First-principles data

crystal & symmetry & method & result \\
\hline
Ge4Ir6As4S9 & Cmc21 & r2SCAN & enthalpy of formation -0.59 eV atom⁻¹ \\
B2 RhSi & - & r2SCAN & width of the spectral range with hyperbolic behavior 0.00 eV; C*_ab 8; perceptual lightness L* 72; a* (CIE 1976 L*a*b*) 7; CIE 1976 colour parameter b* 5; minimum plasma frequency over polarization directions 7.01 eV \\
As₂Be₂Zn & P-3m1 & r2SCAN & enthalpy of formation -0.11 eV atom⁻¹ \\
BaMgHg & P4/nmm & r2SCAN & width of the spectral range with hyperbolic behavior 0.00 eV; C*_ab 5; perceptual lightness L* 76; a* (CIE 1976 L*a*b*) 4; CIE 1976 colour parameter b* -3; minimum plasma frequency over polarization directions 1.85 eV \\